r²SCAN+rVV10 run on LiUO2(PO4)·4H2O (P4/n) finished: average on-site force constant of Li = 84 N/m, average on-site force constant of U = 782 N/m, average on-site force constant of H = 264 N/m, average on-site force constant of P = 987 N/m, average on-site force constant of O = 405 N/m
r²SCAN+rVV10 run on orthorhombic YbBr2 (Pbcn) finished: average on-site force constant of Yb = 83 N/m, average on-site force constant of Br = 56 N/m
DFT (r2SCAN) run on Ba2CaMgAl2F14 (C2/c) finished: average on-site force constant of Ba = 90 N/m, average on-site force constant of Ca = 144 N/m, average on-site force constant of Mg = 198 N/m, average on-site force constant of Al = 410 N/m, average on-site force constant of F = 131 N/m
DFT (r2SCAN) run on In3GaN4 (Cm) finished: average on-site force constant of In = 252 N/m, average on-site force constant of Ga = 225 N/m, average on-site force constant of N = 238 N/m
DFT (r2SCAN) run on BaMnO2Se (Cmcm) finished: average on-site force constant of Ba = 81 N/m, average on-site force constant of Mn = 375 N/m, average on-site force constant of O = 192 N/m, average on-site force constant of Se = 91 N/m
r²SCAN+U run on monoclinic NaSrCrF6 (P2_1/c) finished: average on-site force constant of Na = 53 N/m, average on-site force constant of Sr = 117 N/m, average on-site force constant of Cr = 488 N/m, average on-site force constant of F = 119 N/m
r²SCAN+U run on MnVSbO6 (Pbcn) finished: average on-site force constant of Mn = 133 N/m, average on-site force constant of V = 592 N/m, average on-site force constant of Sb = 557 N/m, average on-site force constant of O = 239 N/m
DFT (r2SCAN) run on Sr2Ni2ZrS5 (C2/m) finished: average on-site force constant of Sr = 70 N/m, average on-site force constant of Ni = 102 N/m, average on-site force constant of Zr = 105 N/m, average on-site force constant of S = 118 N/m
DFT (r2SCAN) run on orthorhombic HfCoP (Pnma) finished: average on-site force constant of Hf = 241 N/m, average on-site force constant of Co = 163 N/m, average on-site force constant of P = 234 N/m
DFT (r2SCAN) run on tetragonal Nb2Ir2GaSb (I-42d) finished: average on-site force constant of Nb = 240 N/m, average on-site force constant of Ir = 257 N/m, average on-site force constant of Ga = 130 N/m, average on-site force constant of Sb = 223 N/m
DFT (r2SCAN) run on monoclinic Cu2In2Se3S (C2) finished: average on-site force constant of Cu = 57 N/m, average on-site force constant of In = 135 N/m, average on-site force constant of Se = 128 N/m, average on-site force constant of S = 138 N/m
DFT (r2SCAN) run on tetragonal KSi (I4_1/acd) finished: average on-site force constant of K = 26 N/m, average on-site force constant of Si = 122 N/m